Computed values

1. hafnium oxide (HfO2) in Pca21, #29, F replacing O next to a vacancy on the O sublattice, charge 0, spin 1/2, on the O site with 3 Hf at a mean 2.10 Å and the O site with 4 Hf at a mean 2.18 Å, about C1 symmetry, nucleus: Hf with 5 O at 2.05 to 2.33 Å and 1 F at 2.33 Å, with the most spin: HSE06 (remark: hardly checked against measurements for such a metal; the electron may be partly the host's own; the orbital term is left out, and may be large; the isotropic part lacks core polarization) isotropic ¹⁷⁷Hf hyperfine coupling a -7.81 MHz, axial ¹⁷⁷Hf hyperfine coupling b (A∥ = a + 2b) -4.76 MHz